DFT results

At the HISS level, low-density amorphous InGaZnO4 (mass density 5.24 g/cm³) containing an O_i defect (at a site where it rests at charge 0 as a peroxide ion, with O bonded to Ga at 1.86 Å, In at 2.18 Å, and O bonded to Zn at 2.02 Å, In at 2.18 Å, Fermi level at the conduction band minimum, against ½O2) (remark: a learned potential made the glass; not checked against measurements, and a related check on crystals missed; a single hole may be bound too weakly; one site in one model) shows a formation energy (charge -1) of -0.12 eV.
At the transition-state theory on r2SCAN+rVV10 level, the reaction O-H* + HfCl4 → O-HfCl3* + HCl at a full inhibitor layer of acetylacetone (enol) (bound by Hacac + OH* → C5H7O2* + H2O; 2.0 per nm²) on amorphous TiO2 film surface with an areal OH density of 4.1/nm² (surface cell area 1.46 nm², p = 10 Pa) (remark: not checked against measurements; one patch of a glass that a learned potential made; with estimated vibrations) shows a log10 of the net rate per site in s⁻¹, ignoring competing reactions (150 °C) of 3.7, a log10 of the net rate per site in s⁻¹, ignoring competing reactions (250 °C) of 4.1 and a log10 of the net rate per site in s⁻¹, ignoring competing reactions (350 °C) of 4.1.
According to r2SCAN + spin-orbit coupling, LaRh3 (space group R-3m) (r²SCAN geometry) has a ballistic conductance per area (across the (0001) plane) of 0.502 ×10¹⁵ S/m², a ballistic conductance per area (across the (10-10) plane) of 0.599 ×10¹⁵ S/m², a ballistic conductance per area (across the (11-20) plane) of 0.613 ×10¹⁵ S/m² and a ballistic conductance per area (across the (10-11) plane) of 0.594 ×10¹⁵ S/m².
At the rev-vdW-DF2 level, SiH2F2/IrSi(011), Si-terminated, axes b < a < c (remark: this method missed its lab check on binding energies; some starts fell apart, so it may be short-lived) shows a harmonic free energy of adsorption at 10 Pa (200 °C) of 0.81 eV, a harmonic free energy of adsorption at 10 Pa (300 °C) of 1.03 eV and a harmonic free energy of adsorption at 10 Pa (400 °C) of 1.24 eV.
At the B2GP-PLYP-D3(BJ)//ωB97X-D3(BJ) level, gaseous AlMe2(NMe3) (name: dimethyl(trimethylamine)aluminium) (remark: not checked against measurements) shows a vertical ionization energy of 5.58 eV, an adiabatic ionization energy of 4.58 eV, an adiabatic electron affinity of 0.04 eV and an anion vertical detachment energy of 0.60 eV.
At the rev-vdW-DF2 level, substitutional I at a top-layer Al site of the Al/Ir-terminated IrAl(110) surface (I shifts off the site during geometry optimization) shows a height of I above the clean surface's top atoms of 1.19 Å, a displacement of I from the lattice site of 1.19 Å, a distance from I to the nearest Ir of 2.93 Å, a distance from I to the nearest Al of 3.35 Å, a Bader charge of I of -0.03 e and a largest displacement of a host atom of 0.14 Å.
According to r2SCAN ΔSCF on r2SCAN+rVV10 geometries, a C atom (bonded to O and Ru, and to 2 Mo of the surface) of intact adsorbed tricarbonyl(2,3-dimethylbutadiene)ruthenium on Mo(110) surface with a 1/2 ML (2×1) oxygen overlayer in threefold sites (areal coverage of 0.89 per square nanometer) (remark: not checked against measurements; at best metastable, as a reacted form is lower) has a core-level C 1s binding-energy shift (relative to C bonded to O and Ru in gaseous Ru(dmbd)(CO)3, after adding the adsorbate-free surface's work function) of -3.23 eV, an initial-state part of the C 1s shift (relative to C bonded to O and Ru in gaseous Ru(dmbd)(CO)3, after adding the adsorbate-free surface's work function) of 0.13 eV and a final-state (screening) part of the C 1s shift (relative to C bonded to O and Ru in gaseous Ru(dmbd)(CO)3, after adding the adsorbate-free surface's work function) of -3.36 eV.
At the RPBE//rev-vdW-DF2 level, Al(C2H5)3F* dissociation to Al(C2H5)3* + F* on the (110) face of the γ phase of TiAl, Al-terminated (remark: the surface itself rearranges; DFT didn't follow the whole path) shows an activation barrier from the adsorbed reactant of 1.37 eV.
According to r2SCAN+rVV10, polar o-Hf0.5Zr0.5O2 with 12.5% of the cations replaced by Ga and 3.12% of the O sites left vacant as compensation ((111) film, 0% biaxial strain, Hf14Zr14Ga4O62 SQS cell, single domain, axis 1 = long axis, axis 3 ∥ P (fluorite reference)) (remark: not checked against measurements) has a piezoelectric constant e33 of -1.29 C/m², a piezoelectric constant e31 of -1.53 C/m², a piezoelectric constant e32 of -1.58 C/m², a piezoelectric constant e15 of -0.15 C/m² and a piezoelectric constant e24 of 0.58 C/m².
According to PBEsol, a copper-on-magnesium substitution in MgO (magnesium oxide) (net charge -1 e) has a distance from Cu to O (the 6 nearest O) of 2.21 Å and a stretching force constant between Cu and O (the 6 nearest O) of 1.0 eV/Å².
According to rev-vdW-DF2, MoO2Cl adsorbed on the O-precovered (12.1 nm⁻²), Si-terminated (112) surface of tetragonal MoSi2 (A = 1.24 nm²) (remark: the surface itself rearranges; the layer rearranges into a higher form than its reference, and a lower one may exist; the layer has a lower arrangement that the search missed; may include a further rebuilding of the surface) has a shortest bond from adsorbate Mo to surface Si of 2.46 Å, a shortest bond from adsorbate Mo to surface Mo of 3.27 Å, a shortest bond from adsorbate Cl to surface Si of 2.21 Å, a shortest bond from adsorbate O to surface Si of 1.67 Å, a Mo-Cl bond length within the adsorbate of 2.58 Å and a longest Mo-O bond length within the adsorbate of 1.91 Å.
At the transition-state theory with Eckart tunneling on CCSD(T)//ωB97X-D3(BJ) level, gas-phase SiH2Cl2 activation by Ru(CO)4 through oxidative addition to yield Ru(SiH2Cl)Cl(CO)4 (remark: the same calculation in ωB97M-V missed its lab check on rates; overstated, as the saddle lies below the reactants; may be far slower at low pressure; its basis overbinds saddles with such heavy atoms, so the barrier is probably too low) shows a log10 of the rate constant in cm³ molecule⁻¹ s⁻¹ (100 °C, high-pressure limit) of -15.6, a log10 of the rate constant in cm³ molecule⁻¹ s⁻¹ (200 °C, high-pressure limit) of -15.6, a log10 of the rate constant in cm³ molecule⁻¹ s⁻¹ (300 °C, high-pressure limit) of -15.5 and a log10 of the rate constant in cm³ molecule⁻¹ s⁻¹ (400 °C, high-pressure limit) of -15.4.
At the r2SCAN+rVV10 level, the reaction P=O + HF → P(F)-OH of one molecule with one P=O bond in borophosphosilicate glass (Si28B6P4O75, B:P:Si = 3:2:14) (at one 1.46 Å bond picked for a low transition state and for a low product, with the attacked P bonded to 4 O, and the double bond's O to 1 P) (remark: the glass is a bond-switching model; other bonds change too; the highest of 2 saddles) shows a zero-point correction to the transition-state energy (relative to the free gas and the empty glass) of 0.01 eV.
According to PBEsol, polar o-HfO2 with 3.12% of the cations replaced by Sr and 1.56% of the O sites left vacant as compensation ((001) film, -2% biaxial strain, Hf31SrO63 SQS cell, homogeneous polarization switching via Pbcm with O crossing the cation planes) (remark: the same calculation in r2SCAN+rVV10 missed its lab check; real films switch at far lower fields) has an intrinsic coercive field from the path's steepest slope (forward) of 21.9 MV/cm and an intrinsic coercive field from the path's steepest slope (backward) of 21.0 MV/cm.
According to scalar-relativistic LDA, an isolated pair of neutral N and Lu atoms (lowest electronic state found, relative to the separate atoms) (remark: not checked against measurements) has an interaction energy (1.1 Å apart) of 20.24 eV, an interaction energy (1.2 Å apart) of 9.784 eV, an interaction energy (1.3 Å apart) of 3.471 eV, an interaction energy (1.4 Å apart) of -0.409 eV, an interaction energy (1.5 Å apart) of -2.764 eV and an interaction energy (1.6 Å apart) of -4.165 eV.
According to DD-r2SCAN + one-dimensional multiphonon theory with HSE06 coupling, the hydrogen interstitial in baddeleyite (zirconia) (μ_tot(q = +1) = 0 μB, μ_tot(q = 0) = 1 μB) (remark: one charge is never the lowest (negative U); from an extrapolated curve; near or past the s-wave limit, so it only shows fast capture; such values missed their lab check badly, and real capture can be far faster) has a direct multiphonon capture cross-section at 300 K (electron capture at charge +1) of 9.8e-13 cm².
According to LAK, Lu5Pt3 (space group P63/mcm) (r²SCAN geometry) has a mean Fermi velocity of 3.21 ×10⁵ m/s.
According to harmonic transition-state theory on r2SCAN+rVV10//rev-vdW-DF2, AlH(CH3)2(ads) → AlH(CH3)(ads) + CH3(ads) on NiAl(110) (Al/Ni termination, Al precoverage 12.8 nm⁻²) (A = 0.94 nm²) (remark: the same calculation in rev-vdW-DF2 missed its lab check on clean surfaces' barriers; an adsorbed state may be short-lived; the surface itself rearranges) has a log10 of the backward rate constant in s⁻¹ (300 °C, per site at unit coverages) of 9.2.
At the rev-vdW-DF2 level, an ordered monolayer of the aminosilane C15H35NOSi (O-H* + R-SiMe2(NMe2) → O-SiMe2R* + HNMe2, R = 11-hydroxyundecyl) on OH-terminated α-quartz SiO2(0001) with 9.7 geminal OH groups per nm² (remark: this kind of calculation missed its lab check) shows a packing density with the lowest energy per molecule (out of 1.95, 2.44 and 3.25) of 1.95 molecules/nm².
According to B3LYP-D4/C-PCM, the fourth intermediate in the aqueous cleavage of the Si-O bond of Si(NH2)2(OH)-OSiH3 (a cluster model of silicon oxynitride) by water (helped by H3PO4) (3 further explicit waters, etchant at 1 mol/L, associative path; at this point: adduct) has a Si-O distance (bond to the leaving group) of 1.763 Å.
According to r2SCAN + Boltzmann transport with a constant relaxation time, PdSb2 (space group Pa-3) (r2SCAN structure) (remark: this method missed its lab check on Hall coefficients for a constant mean free path) has an ordinary weak-field Hall coefficient at 295 K (negative if electron-like) of 0.197 ×10⁻¹⁰ m³/C.
According to r2SCAN+rVV10//rev-vdW-DF2, Al(C2H5)I2* → Al(C2H5)I* + I* on Al/Sc-terminated Al3Sc(111) (remark: this method puts whole depositions too far uphill) has a reaction energy (each species adsorbed separately) of -0.10 eV.
At the PBE0-D3(BJ)/SMD//B3LYP-D4 with no outer waters and a literature proton hydration energy level, the aqueous half-reaction [Pt(OH)2(H2O)4]²⁺ + 2 e⁻ ⇌ [Pt(OH)2(H2O)2] + 2 H2O (remark: the same calculation in ωB97M-V/SMD missed its lab check; the method's mean absolute error on like measurements is 0.38 V) shows a standard reduction potential vs SHE of 1.13 V.
According to LDA on PBEsol geometries, randomly placed H atoms on C sites in TaC (space group Fm-3m) (12.0 per 100 lattice sites, or 24% of the C sites) has a density of states at the Fermi level of 0.27 states/(eV atom).
According to HSE06 on r2SCAN geometries, a Ga atom (neighbours O at 1.88, 1.90 and 1.92 Å; H at 1.71 Å; nearest metal Ga at 3.10 Å; 1.71 Å from the defect) at an O vacancy holding one H (charge 0; as H on metal; the missing O was bonded to 3 Ga; nearest metals Ga at 1.8 Å, Ga at 1.8 Å, Ga at 1.9 Å, Ga at 3.1 Å and Ga at 3.7 Å) in amorphous Ga2O3 (remark: not checked against measurements; a learned potential made the glass; this method's Ga and In couplings were 30 to 70% too small in two measured radicals; the isotropic part lacks core polarization; this form is never the stable one in HSE06) has an isotropic ⁶⁹Ga hyperfine coupling of 231 MHz, a principal ⁶⁹Ga hyperfine value (smallest in size) of 210 MHz, a principal ⁶⁹Ga hyperfine value (middle in size) of 213 MHz and a principal ⁶⁹Ga hyperfine value (largest in size) of 269 MHz.
According to r2SCAN+rVV10, the reaction Sc (adatom) + In (top layer) → Sc (top layer) + In (adatom) (an adatom's exchange into the top layer) on clean (11-20) surface of InN (surface supercell of 1.40 nm²) has a zero-point correction to the activation barrier (from an intermediate) of -0.01 eV and a zero-point correction to the reaction energy of 0.01 eV.
According to HISS, a mercury-on-silicon substitution in zinc-blende SiGe (chemically ordered alloy, total spin moment of 2 μ_B in the 0 charge state and 1 μ_B in the -1 charge state) (remark: the spin is unsure; the carrier changes its orbital on the way; such barriers missed their lab check, and real ones can be far lower) has a Marcus capture barrier (electron capture at charge 0) of 1.02 eV and a Marcus capture barrier (hole capture at charge -1) of 0.16 eV.
At the ωB97M-V//ωB97X-D3(BJ) level, the gas-phase ion-pair formation e⁻ + BMe2(OiPr) → BMe(OiPr)⁺ + CH3⁻ + e⁻ (remark: not checked against measurements) shows a thermochemical threshold energy at 0 K of 9.66 eV.
At the r²SCAN level, interstitial Si in ScSi (space group Cmcm) (remark: not checked against measurements) shows an effective formation energy (stoichiometric crystal at 300 °C) of 3.33 eV.
According to rev-vdW-DF2, Ti(CH3)2* decomposition to Ti(CH2)(CH3)* + H* on the Si termination of C49-TiSi2(021) in the a < c < b cell setting (remark: the barrier may be far too high, as the path may not begin at the reactant's lowest pose) has a C-H distance in the transition state (breaking bond) of 1.59 Å, a magnitude of the transition state's imaginary frequency (rigid slab) of 899 cm-1, a net Bader charge on the adsorbate in the transition state of -0.31 e and a zero-point correction to the forward barrier of -0.18 eV.
According to r2SCAN-D4//ωB97X-D3(BJ), the gas-phase dissociative electron attachment e⁻ + GaCl3(OH2) → GaCl2(OH2) + Cl⁻ (remark: not checked against measurements) has a thermochemical threshold energy at 0 K of 0.68 eV.
According to transition-state theory on CCSD(T)//PBE0-D3(BJ), the gas-phase reaction NbMe5 + NH3 → NbMe4(NH2) + CH4 (remark: not checked against measurements; the barrier from the reactants' complex may be much higher) has a log10 of the rate per molecule in s⁻¹ under 100 Pa of the co-reactant (200 °C) of -3.3, a log10 of the rate per molecule in s⁻¹ under 100 Pa of the co-reactant (300 °C) of -2.4 and a log10 of the rate per molecule in s⁻¹ under 100 Pa of the co-reactant (400 °C) of -1.7.